Computed values

We ran HSE06 on BaAgZn2 (R-3m) and found that its density of states within about 0.4 eV of the Fermi level is 0.558 states/eV per atom.